Simulation summary

According to PBEsol on HSE06 geometries, Au on Si's site next to interstitial vanadium (V, which isn't a vacancy) in diamond cubic Si (Fd-3m) (charge +2, spin 1, about C2v symmetry) has a net spin on all the Au atoms of -0.04 electrons, a net spin on all the Si atoms of 0.74 electrons and a net spin on all the V atoms of 1.30 electrons.